Calculated properties

With r2SCAN+U+rVV10, we obtain for MnCs3Cl7 (#127) a m_e*[001] of 2.5 m_e.